{"formula": "thermal atomic layer deposition of CoSi2 on the silicon-terminated (111) surface of CoSi2 from Co(TMEDA)Cl2 followed by SiH3N(CH3)2", "case": "doses: 10 Pa for 2 s then 100 Pa for 10 s, with 5 s purges, tmeda: tetramethylethylenediamine", "xc": "a mean-field microkinetic model on r2SCAN+rVV10//rev-vdW-DF2 (worse than guessing on published processes)", "remark": "this model missed its lab check; growth from the precursor alone may be false; the precursor already loosens a ligand as it lands; the model has no sink for the precursor's carbon, so any that stays limits growth; some by-products' volatility is assumed; saturation is unsure, as dense layers rebuild the surface; self-limited growth; the amount may depend on the film's assumed reach", "net Co growth per cycle at 400 °C [atoms/nm²]": 5.0, "net Si growth per cycle at 400 °C [atoms/nm²]": 9.8}